According to transition-state theory with Eckart tunneling on ωB97M-V//ωB97X-D3(BJ), the ligand redistribution TiF<sub>4</sub>(g) + Al(CH<sub>3</sub>)<sub>3</sub>(g) → Ti(CH<sub>3</sub>)F<sub>3</sub>(g) + Al(CH<sub>3</sub>)<sub>2</sub>F(g) (remark: not checked against measurements; overstated, as the saddle lies below the reactants) has a log10 rate constant (cm3 molecule-1 s-1, 100 °C, high-P limit) of -9.5, a log10 rate constant (cm3 molecule-1 s-1, 200 °C, high-P limit) of -9.6, a log10 rate constant (cm3 molecule-1 s-1, 300 °C, high-P limit) of -10.1 and a log10 rate constant (cm3 molecule-1 s-1, 400 °C, high-P limit) of -10.5.
At the ωB97M-V/SMD//B3LYP-D4 level, the fourth transition state in the aqueous cleavage of the Si-N bond of Si(OH)3-NH2 (a cluster model of silicon nitride) by F⁻ (3 further explicit waters, etchant at 1 mol/L, associative path; at this point: Si-N breaks) shows a Si–N(leaving group) Wiberg bond index of 0.20, an IAO charge on the central Si atom of 1.89 e and a leaving N atom charge (IAO) of -0.81 e.